DFT results

hybrid DFT (HSE06) gives a (001) film of Sc2N (approximately 7 Å thick, with Ga on the outermost Sc sites) an electronic density of states near the Fermi level (within about 0.2 eV) of 0.151 states/eV per atom.
DFT (r2SCAN) gives cubic MgIr2In in Fm-3m, no. 225 an electronic density of states near the Fermi level (within about 0.2 eV) of 0.268 states/eV per atom and a mean Fermi velocity ⟨vF⟩ of 9.691 10⁵ m/s.
DFT (LDA) gives the (100) facet of tetragonal MgLaSn in I4/mmm, no. 139 (film thickness 9.1 Å) an electronic density of states near the Fermi level (within about 0.2 eV) of 0.786 states/eV per atom.
vdW-DF2 predicts that RuIrO4 in Cmmm has an electronic density of states near the Fermi level (within about 0.2 eV) of 0.470 states/eV per atom.
DFT (r2SCAN) predicts that the (100) facet of tetragonal HfTi2Ge2 in P4/mbm, no. 127 (film thickness 10.4 Å) has an electronic density of states near the Fermi level (within about 0.2 eV) of 0.871 states/eV per atom.
DFT (r2SCAN) gives the (110) surface of Fe2Ir in C2/m (10.5 Å film) an electronic density of states near the Fermi level (within about 0.2 eV) of 0.696 states/eV per atom, a degree of spin polarisation around EF of -38.86 % and a highest spin moment of any atom of 3.300 μ_B.
r2SCAN+rVV10 gives the (10-10) surface of LaRh2NiGa4 in R-3m (3.6 Å film) an electronic density of states near the Fermi level (within about 0.2 eV) of 0.412 states/eV per atom.
DFT (r2SCAN) predicts that the (100) facet of orthorhombic Y3Sn7 in Cmmm, no. 65 (film thickness 8.7 Å) has an electronic density of states near the Fermi level (within about 0.2 eV) of 0.326 states/eV per atom.
rMS-RPBEl gives rhombohedral Ta2W5 in R-3m, no. 166 an electronic density of states near the Fermi level (within about 0.2 eV) of 0.371 states/eV per atom.
DFT (LDA) predicts that the (100) surface of Mg2Au2Ag3 in C2/m (8.8 Å film) has an electronic density of states near the Fermi level (within about 0.2 eV) of 0.288 states/eV per atom.
DFT (r2SCAN) predicts that the (010) facet of orthorhombic FeCo6Ni2 in Immm, no. 71 (film thickness 11.0 Å) has an electronic density of states near the Fermi level (within about 0.2 eV) of 0.909 states/eV per atom, a degree of spin polarisation around EF of -68.09 % and a highest spin moment of any atom of 2.925 μ_B.
hybrid DFT (HSE06) gives the (10-10) facet of 211 MAX phase Ta2AlC (film thickness 5.3 Å) (remark: doubtful) an electronic density of states near the Fermi level (within about 0.2 eV) of 0.323 states/eV per atom.